Relaxed structures from a DFT study of a Ga dangling bond (backed by three N) near the interface of Si3N4 on the polar faces of GaN

They can include metastable forms and reference structures, such as a clean host or a free molecule. Learned potentials proposed many of the starting structures, and made any amorphous part.

A reaction's end (FGa75H21N146Si50, net moment 1 μB), relaxed in r2SCAN:
293
Lattice="11.4786 0 0 -0.4415 11.4701 0 -0.2932 -0.2245 23.9293" pbc="T T T"
H 7.225 10.31 0.021
N 10.157 1.229 0.447
N 0.032 6.627 0.543
N 9.181 4.402 0.687
N 1.682 0.432 0.833
N 6.99 1.965 0.79
N 3.838 2.713 0.839
N 0.76 3.564 0.838
N 6.131 4.98 0.762
N 2.164 8.856 0.825
N 10.535 9.634 0.777
N 4.301 11.089 0.783
N 3.056 5.776 0.854
N 8.301 7.355 0.923
N 5.261 8.077 0.886
N 7.412 10.405 1.008
Ga 8.732 2.499 1.254
Ga 10.131 7.839 1.344
Ga 9.227 10.969 1.315
Ga 6.526 0.276 1.45
Ga 0.401 1.677 1.361
Ga 5.691 3.172 1.407
Ga 10.948 4.873 1.419
Ga 4.749 6.261 1.41
Ga 1.783 7.029 1.363
Ga 0.838 10.182 1.381
Ga 3.368 0.9 1.453
Ga 2.582 4.088 1.462
Ga 7.843 5.561 1.459
Ga 3.914 9.335 1.489
Ga 6.994 8.614 1.554
N 0.35 1.744 3.334
N 8.79 2.508 3.266
N 10.962 4.836 3.337
N 1.688 7.091 3.344
N 10.101 7.848 3.303
N 9.214 10.94 3.29
N 6.527 0.201 3.397
N 3.468 0.951 3.4
N 5.65 3.264 3.363
N 2.566 4.006 3.401
N 7.87 5.553 3.376
N 4.81 6.32 3.378
N 3.905 9.366 3.404
N 0.81 10.125 3.353
N 6.997 8.615 3.456
Ga 1.676 0.452 3.984
Ga 10.084 1.24 3.986
Ga 7.005 2.001 3.959
Ga 3.897 2.739 4.022
Ga 0.799 3.514 3.993
Ga 9.205 4.272 3.979
Ga 6.096 5.034 4.018
Ga 3.02 5.81 3.981
Ga -0.056 6.606 4.012
Ga 8.346 7.339 4.013
Ga 2.118 8.863 4.014
Ga 10.524 9.648 3.966
Ga 7.449 10.43 4.002
Ga 5.224 8.086 4.054
Ga 4.339 11.159 4.05
N 10.08 1.23 5.947
N 6.997 1.995 5.924
N 0.803 3.52 5.946
N 9.207 4.282 5.928
N 3.015 5.811 5.942
N 10.518 9.651 5.922
N 1.679 0.462 5.954
N 3.897 2.752 5.968
N 6.107 5.04 5.958
N -0.072 6.59 5.957
N 8.336 7.351 5.951
N 5.22 8.103 5.985
N 2.126 8.877 5.958
N 7.444 10.42 5.95
N 4.337 11.165 5.989
Ga 6.552 0.217 6.596
Ga 3.443 0.974 6.608
Ga 0.368 1.741 6.608
Ga 8.749 2.502 6.579
Ga 5.666 3.252 6.593
Ga 2.573 4.03 6.595
Ga 10.971 4.797 6.585
Ga 7.876 5.562 6.56
Ga 4.776 6.309 6.598
Ga 1.707 7.091 6.592
Ga 10.095 7.883 6.597
Ga 6.996 8.631 6.573
Ga 3.888 9.379 6.608
Ga 0.8 10.149 6.601
Ga 9.206 10.914 6.597
N 8.738 2.512 8.53
N 5.658 3.25 8.54
N 10.981 4.804 8.538
N 7.873 5.579 8.494
N 4.777 6.305 8.541
N 1.711 7.094 8.533
N 10.099 7.912 8.546
N 6.988 8.636 8.515
N 3.883 9.37 8.546
N 6.539 0.207 8.554
N 3.441 0.98 8.556
N 0.37 1.743 8.581
N 2.573 4.026 8.553
N 0.806 10.139 8.565
N 9.203 10.913 8.554
Ga 9.192 4.312 9.124
Ga -0.061 6.614 9.137
Ga 8.325 7.366 9.121
Ga 5.225 8.098 9.142
Ga 1.701 0.438 9.22
Ga 10.057 1.235 9.161
Ga 6.975 1.989 9.2
Ga 3.894 2.756 9.226
Ga 0.828 3.534 9.216
Ga 6.118 5.034 9.153
Ga 3.009 5.807 9.2
Ga 2.129 8.866 9.218
Ga 7.431 10.407 9.182
Ga 4.308 11.157 9.177
Ga 10.536 9.688 9.274
N 9.188 4.354 11.049
N 8.339 7.393 11.037
N 10.028 1.254 11.106
N 6.135 5.022 11.09
N 2.997 5.804 11.145
N -0.064 6.644 11.059
N 5.237 8.075 11.078
N 7.424 10.407 11.143
N 4.261 11.12 11.108
N 1.679 0.414 11.183
N 6.977 1.971 11.169
N 3.899 2.767 11.175
N 0.819 3.537 11.24
N 2.139 8.842 11.18
N 10.538 9.748 11.309
Ga 0.34 1.703 11.632
Ga 10.948 4.88 11.648
Ga 6.46 0.155 11.728
Ga 8.75 2.58 11.694
Ga 7.857 5.64 11.711
Ga 4.79 6.279 11.703
Ga 10.085 7.906 11.733
Ga 6.993 8.607 11.707
Ga 5.668 3.26 11.807
Ga 1.676 7.056 11.815
Ga 3.927 9.317 11.754
Ga 3.44 0.976 11.908
Ga 2.615 4.047 11.932
Ga 9.114 11.01 11.864
Ga 0.91 10.116 11.977
F 0.135 1.265 13.421
N 8.969 2.951 13.547
N 5.662 11.302 13.546
N 10.802 5.203 13.588
N 8.09 5.783 13.628
N 4.962 6.173 13.601
N 10.008 7.825 13.636
N 6.996 8.298 13.602
H 4.138 1.314 13.675
N 1.415 7.116 13.745
N 5.648 3.331 13.793
N 2.962 4.261 13.811
N 4.054 8.718 13.756
N 9.017 -0.019 13.924
H 6.607 3.571 14.048
H 0.001 4.546 13.995
N 1.543 9.79 13.968
Si 9.154 4.574 14.076
H 4.253 9.667 14.113
Si 8.408 7.423 14.151
Si 5.491 7.651 14.196
Si 4.588 4.679 14.327
Si -0.207 6.838 14.266
H 0.36 2.702 14.408
H 9.33 10.965 14.441
Si 5.486 1.205 14.509
Si 2.399 8.324 14.481
H 1.556 1.236 14.607
Si 6.954 11.125 14.619
Si 8.785 1.701 14.683
N 7.201 1.34 15.21
N 0.551 3.36 15.162
Si 2.189 3.879 15.271
Si 0.884 10.516 15.279
N 1.577 0.769 15.511
N 9.205 4.334 15.744
N 10.684 10.626 15.727
N 10.038 1.827 15.927
N 3.36 2.679 15.868
N 5.701 7.638 15.912
N 8.484 7.845 15.866
N 4.664 0.339 15.987
N -0.372 6.783 16.022
N 6.623 10.153 15.967
N 4.695 4.815 16.077
Si 10.598 3.448 16.175
N 2.805 8.048 16.185
Si -0.213 0.776 16.335
Si 3.126 1.114 16.368
H 9.052 5.127 16.353
N 1.952 5.223 16.406
Si 7.053 8.563 16.459
Si 9.82 7.574 16.906
Si 4.385 7.893 16.915
N 1.334 10.084 16.93
H 6.397 1.996 17.023
Si 4.554 3.321 16.961
Si 5.299 10.805 16.966
Si 3.451 5.363 17.205
Si 0.503 5.73 17.158
Si -0.326 10.191 17.355
N 11.067 4.186 17.617
Si 2.542 9.155 17.622
N 4.282 9.516 17.594
N 5.702 2.324 17.703
H 6.817 6.035 17.843
N -0.152 0.314 18.029
N 2.581 1.316 17.96
N 10.341 8.899 17.964
N 9.405 6.426 18.096
N 4.062 6.665 18.108
N 6.88 0.096 18.197
N 3.511 3.97 18.194
N 7.11 8.738 18.174
H 2.129 0.556 18.439
N 0.612 6.721 18.597
H 8.741 2.117 18.658
Si 7.933 5.978 18.799
Si 2.675 2.718 18.944
Si 7.389 10.332 18.9
Si 5.931 1.256 19.148
N 9.634 2.186 19.14
Si 10.059 3.867 19.059
N 8.356 4.41 19.334
N 2.102 8.834 19.345
Si 10.573 6.491 19.381
Si 10.352 0.674 19.462
N 8.993 10.648 19.525
Si 6.507 8.1 19.735
Si 10.121 9.274 19.67
Si 4.281 6.254 19.831
Si 1.611 7.246 19.949
N 4.981 -0.079 19.953
N 1.295 3.009 19.966
N 3.805 2.287 20.136
N 10.928 4.956 20.082
N 5.432 4.884 20.168
N 2.57 5.837 20.279
N 7.505 6.836 20.26
N 9.906 7.748 20.331
N 4.898 7.899 20.284
N 6.645 9.73 20.331
N 6.401 2.46 20.364
Si 7.117 4.025 20.437
N 2.146 0.299 20.521
Si 1.125 4.635 20.619
N -0.021 9.873 20.62
Si 1.726 10.044 20.603
Si 3.783 0.726 20.803
Si 4.899 3.351 20.758
Si 4.788 9.72 20.81
Si 1.136 1.584 21.064
H -0.38 10.686 21.137
N 10.994 0.921 21.153
Si 8.699 7.351 21.482
H 0.174 8.216 21.53
N 0.713 7.351 21.568
N 3.145 9.86 21.686
Si 7.266 10.078 21.929
N 8.367 0.272 22.15
N 7.366 4.287 22.175
N 0.775 4.816 22.326
N 8.215 8.731 22.327
N 4.522 3.626 22.415
N 9.551 6.01 22.368
N 5.534 10.135 22.412
H 7.563 0.812 22.495
N 4.083 0.928 22.478
Si 9.802 1.25 22.518
N 1.679 2.292 22.542
N 10.121 3.022 22.523
H 5.501 6.111 22.558
Si -0.159 6.224 22.656
Si 8.97 4.383 22.841
Si 5.79 4.714 22.943
Si 3.432 2.397 23.049
Si 0.381 3.341 23.048
Si 4.056 10.818 22.967
H 1.93 8.628 23.732
H 10.169 9.393 23.686
H 7.953 7.285 23.842
H 5.005 7.907 23.796

A reaction's end (FGa75H21N146Si50, net moment 1 μB), relaxed in HSE06:
293
Lattice="11.4786 0 0 -0.4415 11.4701 0 -0.2932 -0.2245 23.9293" pbc="T T T"
H 7.25 10.308 0.024
N 10.161 1.23 0.452
N 0.03 6.629 0.537
N 9.182 4.402 0.685
N 6.996 1.966 0.814
N 3.841 2.715 0.836
N 0.762 3.566 0.835
N 6.132 4.982 0.756
N 2.169 8.861 0.833
N 10.54 9.638 0.788
N 4.306 11.089 0.778
N 1.688 0.435 0.861
N 3.058 5.779 0.879
N 8.307 7.36 0.927
N 5.268 8.081 0.896
N 7.42 10.405 1.012
Ga 8.74 2.501 1.255
Ga 10.136 7.842 1.347
Ga 9.233 10.973 1.322
Ga 6.531 0.273 1.449
Ga 0.405 1.683 1.362
Ga 5.693 3.176 1.405
Ga 10.951 4.877 1.411
Ga 4.756 6.264 1.411
Ga 1.782 7.033 1.359
Ga 0.843 10.184 1.392
Ga 3.379 0.903 1.453
Ga 2.584 4.086 1.461
Ga 7.846 5.564 1.451
Ga 3.919 9.339 1.493
Ga 7.001 8.617 1.56
N 0.358 1.749 3.339
N 8.801 2.511 3.271
N 10.97 4.84 3.333
N 1.695 7.098 3.346
N 10.109 7.853 3.309
N 9.223 10.945 3.3
N 6.537 0.201 3.402
N 3.481 0.953 3.403
N 5.659 3.268 3.365
N 2.574 4.008 3.404
N 7.878 5.556 3.373
N 4.821 6.324 3.381
N 3.914 9.37 3.411
N 0.818 10.129 3.365
N 7.007 8.62 3.463
Ga 1.687 0.458 3.981
Ga 10.095 1.244 3.991
Ga 7.016 2.003 3.954
Ga 3.907 2.741 4.021
Ga 0.806 3.518 3.992
Ga 9.213 4.276 3.976
Ga 6.106 5.037 4.017
Ga 3.029 5.816 3.971
Ga -0.048 6.61 4.009
Ga 8.354 7.341 4.013
Ga 2.127 8.867 4.018
Ga 10.533 9.653 3.974
Ga 7.46 10.434 4.007
Ga 5.234 8.09 4.057
Ga 4.349 11.162 4.054
N 7.014 1.996 5.928
N 0.815 3.525 5.949
N 9.217 4.285 5.927
N 3.03 5.821 5.938
N 10.532 9.658 5.933
N 1.695 0.468 5.956
N 10.098 1.235 5.955
N 3.912 2.753 5.97
N 6.12 5.043 5.959
N -0.059 6.596 5.953
N 8.347 7.353 5.954
N 5.234 8.107 5.99
N 2.138 8.885 5.965
N 7.46 10.424 5.958
N 4.351 11.167 5.997
Ga 6.567 0.219 6.598
Ga 3.456 0.976 6.61
Ga 0.387 1.744 6.612
Ga 8.768 2.504 6.581
Ga 5.682 3.254 6.588
Ga 2.59 4.039 6.581
Ga 10.98 4.806 6.575
Ga 7.889 5.564 6.562
Ga 4.791 6.312 6.597
Ga 1.719 7.097 6.588
Ga 10.107 7.887 6.593
Ga 7.01 8.635 6.577
Ga 3.901 9.38 6.612
Ga 0.815 10.159 6.61
Ga 9.221 10.922 6.608
N 8.766 2.511 8.536
N 5.678 3.25 8.54
N 2.599 4.042 8.537
N 10.989 4.816 8.524
N 7.886 5.578 8.499
N 4.8 6.305 8.544
N 1.725 7.104 8.531
N 10.111 7.914 8.539
N 7.005 8.642 8.522
N 6.559 0.207 8.56
N 3.462 0.982 8.564
N 0.4 1.751 8.59
N 3.9 9.369 8.551
N 0.824 10.159 8.577
N 9.223 10.925 8.568
Ga 9.21 4.314 9.126
Ga -0.048 6.622 9.132
Ga 8.34 7.367 9.121
Ga 5.243 8.098 9.144
Ga 10.093 1.244 9.182
Ga 7.001 1.991 9.188
Ga 3.908 2.766 9.205
Ga 0.848 3.559 9.183
Ga 6.136 5.031 9.156
Ga 3.026 5.822 9.195
Ga 2.14 8.875 9.224
Ga 7.453 10.411 9.193
Ga 4.33 11.153 9.174
Ga 1.724 0.451 9.25
Ga 10.553 9.685 9.273
N 8.347 7.385 11.036
N 10.092 1.27 11.138
N 9.206 4.35 11.053
N 6.15 4.995 11.107
N 3.021 5.832 11.141
N -0.053 6.659 11.051
N 5.257 8.064 11.082
N 4.292 11.104 11.11
N 1.736 0.449 11.228
N 7.004 1.972 11.158
N 3.905 2.776 11.16
N 0.858 3.619 11.173
N 2.149 8.855 11.184
N 7.446 10.412 11.166
N 10.559 9.736 11.277
Ga 10.96 4.904 11.644
Ga 6.487 0.167 11.726
Ga 0.411 1.821 11.689
Ga 8.783 2.575 11.704
Ga 7.878 5.633 11.719
Ga 4.812 6.267 11.708
Ga 10.094 7.91 11.727
Ga 7.009 8.6 11.712
Ga 3.503 0.979 11.845
Ga 5.676 3.228 11.774
Ga 1.68 7.073 11.819
Ga 3.936 9.293 11.757
Ga 2.628 4.085 11.912
Ga 9.163 11.009 11.858
Ga 0.915 10.125 12.018
F 0.008 -0.034 13.406
H 0.327 0.941 13.425
H 3.732 1.126 13.437
N 6.075 0.011 13.554
N 8.953 2.936 13.561
N 10.799 5.196 13.582
N 8.093 5.769 13.636
N 5.02 6.087 13.605
N 9.999 7.815 13.627
N 6.986 8.268 13.6
N 1.405 7.115 13.743
N 2.946 4.272 13.795
N 4.064 8.663 13.751
N 5.563 3.126 13.867
N 8.965 -0.007 13.961
H -0.012 4.532 13.998
N 1.576 9.784 13.995
H 6.531 3.369 14.102
Si 9.16 4.564 14.08
H 4.263 9.595 14.14
Si 8.407 7.412 14.156
Si 5.499 7.595 14.2
Si -0.217 6.833 14.266
H 0.452 2.649 14.439
Si 4.547 4.638 14.357
Si 2.389 8.32 14.496
H 9.252 10.953 14.495
Si 5.567 1.332 14.588
Si 6.917 11.181 14.636
Si 8.808 1.704 14.731
N 0.546 3.385 15.138
N 7.22 1.379 15.299
Si 2.171 3.895 15.262
Si 0.86 10.558 15.275
N 1.478 0.779 15.522
N 9.211 4.31 15.744
N 3.348 2.712 15.838
N 10.651 10.588 15.771
N 4.631 0.443 15.91
N 10.092 1.81 15.915
N 5.697 7.627 15.912
N 8.472 7.858 15.864
N 6.562 10.162 15.931
N -0.394 6.778 16.017
N 4.685 4.806 16.088
Si 10.614 3.434 16.168
N 2.808 8.016 16.185
Si -0.134 0.756 16.328
Si 2.989 1.152 16.283
H 9.058 5.094 16.363
N 1.938 5.233 16.399
Si 7.034 8.58 16.442
Si 9.807 7.579 16.909
Si 4.38 7.905 16.908
N 1.306 10.025 16.925
Si 5.254 10.85 16.927
Si 4.511 3.313 16.98
H 6.392 2.029 17.064
Si 3.432 5.375 17.204
Si 0.484 5.732 17.155
Si -0.337 10.173 17.366
N 4.249 9.551 17.539
N 11.066 4.188 17.61
Si 2.519 9.141 17.612
N 5.666 2.33 17.719
H 6.81 6.039 17.843
N 2.576 1.341 17.931
N 10.321 8.883 17.981
N -0.136 0.299 18.054
N 9.4 6.417 18.092
N 4.061 6.674 18.105
N 6.837 0.104 18.179
N 3.483 3.982 18.2
N 7.085 8.756 18.156
H 2.032 0.602 18.348
N 0.605 6.721 18.591
H 8.715 2.127 18.738
Si 7.929 5.977 18.798
Si 2.665 2.711 18.943
Si 7.361 10.347 18.884
N 9.645 2.191 19.137
Si 10.059 3.871 19.05
Si 5.891 1.261 19.153
N 8.353 4.411 19.337
N 2.106 8.825 19.346
Si 10.566 6.497 19.378
Si 10.357 0.668 19.45
N 8.969 10.654 19.518
Si 6.499 8.108 19.719
Si 10.1 9.276 19.668
Si 4.274 6.258 19.825
Si 1.602 7.243 19.941
N 4.971 -0.086 19.956
N 1.296 3.011 19.975
N 3.814 2.274 20.12
N 10.927 4.959 20.076
N 5.425 4.885 20.176
N 7.494 6.842 20.249
N 2.564 5.84 20.274
N 9.893 7.748 20.335
N 4.892 7.907 20.271
N 6.632 9.736 20.32
N 6.395 2.463 20.361
Si 7.107 4.031 20.435
N 2.135 0.301 20.512
Si 1.121 4.64 20.613
N -0.03 9.87 20.612
Si 1.717 10.044 20.587
Si 3.769 0.715 20.802
Si 4.894 3.346 20.755
Si 4.78 9.723 20.805
Si 1.129 1.584 21.061
H -0.382 10.686 21.125
N 10.989 0.916 21.159
Si 8.684 7.349 21.475
H 0.155 8.206 21.502
N 0.696 7.343 21.55
N 3.14 9.872 21.676
Si 7.259 10.075 21.917
N 8.37 0.261 22.164
N 7.362 4.287 22.172
N 0.769 4.816 22.322
N 8.192 8.722 22.324
N 4.517 3.619 22.412
N 9.54 6.008 22.365
N 5.529 10.134 22.404
H 7.567 0.802 22.501
N 4.072 0.927 22.476
Si 9.805 1.244 22.517
N 1.675 2.29 22.542
N 10.119 3.018 22.53
H 5.487 6.106 22.554
Si -0.172 6.221 22.642
Si 8.967 4.381 22.839
Si 5.785 4.71 22.934
Si 3.426 2.395 23.045
Si 0.376 3.34 23.043
Si 4.054 10.819 22.958
H 1.933 8.641 23.743
H 10.18 9.4 23.699
H 7.962 7.3 23.848
H 5.016 7.914 23.808

A reaction's end (FGa75H21N146Si50, net moment 1 μB), relaxed in HSE06:
293
Lattice="11.4786 0 0 -0.4415 11.4701 0 -0.2932 -0.2245 23.9293" pbc="T T T"
H 7.237 10.295 0.019
N 10.163 1.229 0.439
N 0.032 6.631 0.531
N 9.183 4.406 0.679
N 1.687 0.432 0.845
N 6.992 1.964 0.8
N 3.84 2.714 0.836
N 0.762 3.566 0.832
N 6.132 4.98 0.76
N 2.167 8.857 0.83
N 10.539 9.635 0.783
N 4.304 11.087 0.775
N 3.057 5.776 0.869
N 8.304 7.358 0.922
N 5.265 8.077 0.893
N 7.416 10.401 1.005
Ga 8.735 2.499 1.257
Ga 10.134 7.84 1.35
Ga 9.231 10.969 1.319
Ga 0.405 1.678 1.361
Ga 5.694 3.171 1.411
Ga 10.95 4.875 1.415
Ga 4.751 6.261 1.419
Ga 1.783 7.029 1.364
Ga 0.841 10.182 1.39
Ga 6.532 0.273 1.451
Ga 3.373 0.901 1.455
Ga 2.583 4.087 1.467
Ga 7.846 5.564 1.458
Ga 3.917 9.335 1.493
Ga 6.997 8.613 1.562
N 0.353 1.741 3.333
N 8.794 2.506 3.266
N 10.965 4.832 3.333
N 1.691 7.088 3.345
N 10.104 7.845 3.307
N 9.217 10.938 3.293
N 6.532 0.196 3.398
N 3.475 0.947 3.401
N 5.653 3.261 3.366
N 2.568 4.001 3.405
N 7.873 5.55 3.374
N 4.814 6.315 3.384
N 3.909 9.362 3.408
N 0.814 10.122 3.36
N 7 8.612 3.462
Ga 1.681 0.45 3.983
Ga 10.088 1.237 3.987
Ga 7.011 1.996 3.958
Ga 3.9 2.734 4.025
Ga 0.8 3.51 3.995
Ga 9.209 4.269 3.979
Ga 6.102 5.029 4.021
Ga 3.022 5.806 3.981
Ga -0.053 6.601 4.011
Ga 8.35 7.334 4.016
Ga 2.122 8.859 4.017
Ga 10.528 9.645 3.972
Ga 7.454 10.426 4.006
Ga 5.228 8.082 4.058
Ga 4.344 11.155 4.053
N 7.003 1.986 5.929
N 9.212 4.276 5.93
N 3.021 5.804 5.945
N 10.525 9.643 5.93
N 1.687 0.456 5.957
N 10.088 1.223 5.951
N 3.902 2.743 5.974
N 0.807 3.511 5.953
N 6.113 5.032 5.963
N -0.066 6.581 5.957
N 8.339 7.342 5.956
N 5.225 8.093 5.992
N 2.132 8.87 5.965
N 7.45 10.411 5.957
N 4.343 11.155 5.995
Ga 6.559 0.207 6.595
Ga 3.449 0.964 6.609
Ga 0.376 1.73 6.611
Ga 8.758 2.494 6.575
Ga 5.672 3.243 6.59
Ga 2.577 4.023 6.591
Ga 10.975 4.79 6.583
Ga 7.882 5.553 6.564
Ga 4.782 6.298 6.598
Ga 1.71 7.082 6.589
Ga 10.1 7.873 6.594
Ga 7.002 8.623 6.576
Ga 3.893 9.369 6.609
Ga 0.807 10.145 6.604
Ga 9.212 10.907 6.598
N 8.748 2.502 8.532
N 5.663 3.238 8.547
N 10.986 4.795 8.542
N 7.875 5.565 8.505
N 1.715 7.084 8.536
N 10.103 7.898 8.546
N 6.993 8.625 8.524
N 6.546 0.194 8.562
N 3.454 0.965 8.567
N 0.384 1.729 8.599
N 2.579 4.02 8.555
N 4.785 6.288 8.55
N 3.891 9.355 8.555
N 0.815 10.138 8.577
N 9.207 10.904 8.563
Ga 9.2 4.301 9.123
Ga -0.057 6.604 9.134
Ga 8.331 7.353 9.119
Ga 5.233 8.08 9.14
Ga 1.717 0.429 9.233
Ga 10.065 1.224 9.158
Ga 6.987 1.978 9.183
Ga 3.895 2.749 9.208
Ga 0.832 3.528 9.21
Ga 6.125 5.018 9.155
Ga 3.013 5.8 9.197
Ga 2.132 8.854 9.213
Ga 7.438 10.394 9.184
Ga 4.322 11.138 9.171
Ga 10.542 9.672 9.263
N 8.341 7.374 11.041
N 10.045 1.242 11.115
N 9.195 4.34 11.056
N 6.139 4.983 11.114
N -0.06 6.633 11.062
N 5.246 8.042 11.085
N 4.28 11.089 11.117
N 1.726 0.415 11.229
N 6.992 1.96 11.162
N 3.894 2.753 11.173
N 0.829 3.534 11.239
N 3.003 5.798 11.152
N 2.144 8.829 11.182
N 7.425 10.393 11.164
N 10.551 9.737 11.306
Ga 0.357 1.703 11.619
Ga 10.953 4.872 11.646
Ga 6.475 0.156 11.718
Ga 8.767 2.568 11.695
Ga 7.868 5.623 11.713
Ga 4.796 6.248 11.705
Ga 10.088 7.896 11.726
Ga 6.998 8.585 11.705
Ga 3.929 9.277 11.739
Ga 3.491 0.958 11.843
Ga 5.666 3.217 11.763
Ga 1.673 7.049 11.815
Ga 9.132 10.992 11.846
Ga 2.61 4.05 11.919
Ga 0.911 10.1 11.974
H 3.688 1.098 13.444
F 0.191 1.354 13.43
N 6.098 0.017 13.562
N 8.951 2.949 13.556
N 10.797 5.199 13.593
N 8.087 5.773 13.636
N 5.008 6.087 13.61
N 9.997 7.817 13.633
N 6.981 8.272 13.604
N 1.403 7.12 13.75
N 2.941 4.256 13.813
N 4.057 8.663 13.755
N 5.566 3.122 13.888
N 9.008 0.008 13.956
H -0.006 4.549 14.004
N 1.567 9.796 13.981
H 6.536 3.383 14.098
Si 9.155 4.572 14.08
H 4.264 9.599 14.13
Si 8.402 7.412 14.151
Si 5.496 7.594 14.197
Si -0.221 6.836 14.266
H 0.363 2.726 14.424
Si 4.545 4.637 14.36
Si 2.392 8.32 14.488
H 9.309 10.971 14.469
H 1.52 1.242 14.611
Si 5.623 1.345 14.593
Si 6.952 11.177 14.631
Si 8.83 1.713 14.71
N 0.548 3.384 15.18
N 7.258 1.377 15.301
Si 2.17 3.913 15.286
Si 0.893 10.52 15.285
N 1.577 0.78 15.514
N 9.203 4.33 15.749
N 10.693 10.643 15.725
N 4.688 0.45 15.93
N 10.074 1.843 15.938
N 3.35 2.719 15.867
N 5.695 7.638 15.911
N 8.475 7.857 15.863
N 6.596 10.167 15.936
N -0.387 6.79 16.02
N 4.684 4.824 16.093
Si 10.604 3.468 16.189
N 2.798 8.048 16.192
Si -0.186 0.786 16.343
Si 3.117 1.155 16.351
H 9.042 5.122 16.356
N 1.942 5.25 16.414
Si 7.041 8.579 16.442
Si 9.811 7.583 16.905
Si 4.383 7.919 16.908
N 1.33 10.095 16.931
Si 5.301 10.851 16.94
Si 4.531 3.343 16.99
H 6.409 2.049 17.068
Si 3.436 5.392 17.215
Si 0.486 5.752 17.163
Si -0.329 10.201 17.355
N 4.262 9.568 17.536
N 11.065 4.213 17.625
Si 2.534 9.164 17.616
N 5.679 2.348 17.72
H 6.819 6.052 17.841
N 2.59 1.336 17.947
N -0.142 0.323 18.03
N 10.33 8.91 17.954
N 9.407 6.436 18.098
N 4.063 6.693 18.108
N 6.856 0.121 18.184
N 3.491 3.997 18.206
N 7.091 8.767 18.157
H 2.156 0.569 18.432
N 0.607 6.745 18.593
H 8.728 2.144 18.714
Si 7.934 5.992 18.801
Si 7.374 10.357 18.887
Si 2.678 2.728 18.953
N 9.65 2.208 19.13
Si 10.06 3.891 19.064
Si 5.901 1.276 19.16
N 8.358 4.426 19.34
N 2.111 8.845 19.334
Si 10.573 6.512 19.386
Si 10.358 0.69 19.46
N 8.985 10.671 19.502
Si 6.507 8.122 19.724
Si 10.11 9.293 19.657
Si 4.282 6.272 19.831
N 4.979 -0.073 19.948
Si 1.607 7.26 19.941
N 1.306 3.026 19.97
N 3.831 2.28 20.114
N 10.937 4.976 20.081
N 5.429 4.897 20.17
N 2.569 5.856 20.271
N 7.501 6.855 20.25
N 9.896 7.771 20.326
N 4.899 7.922 20.27
N 6.644 9.75 20.319
N 6.405 2.479 20.362
Si 7.114 4.047 20.442
N 2.144 0.315 20.503
Si 1.13 4.655 20.62
N -0.02 9.89 20.59
Si 1.726 10.058 20.586
Si 3.78 0.723 20.807
Si 4.902 3.359 20.76
Si 4.788 9.737 20.804
N 10.998 0.93 21.147
Si 1.137 1.598 21.061
H -0.376 10.7 21.111
N 0.7 7.356 21.542
Si 8.692 7.365 21.477
H 0.155 8.215 21.498
N 3.146 9.887 21.666
Si 7.265 10.092 21.92
N 8.373 0.279 22.146
N 7.364 4.302 22.172
N 0.776 4.825 22.322
N 8.201 8.741 22.316
N 4.519 3.628 22.411
N 9.546 6.02 22.356
N 5.533 10.148 22.396
H 7.572 0.82 22.489
N 4.078 0.935 22.475
Si 9.809 1.254 22.525
N 1.681 2.302 22.536
N 10.124 3.029 22.519
H 5.487 6.108 22.555
Si -0.166 6.23 22.649
Si 8.97 4.391 22.84
Si 5.787 4.716 22.945
Si 0.38 3.349 23.045
Si 4.058 10.827 22.964
Si 3.431 2.403 23.051
H 1.93 8.633 23.74
H 10.177 9.396 23.694
H 7.957 7.29 23.844
H 5.011 7.902 23.805
